Computed values

Formula; Symmetry; Method; Formation energy [eV atom⁻¹]
In6PAs5; R3; PET-MAD-S 1.6 (machine-learned potential); -0.37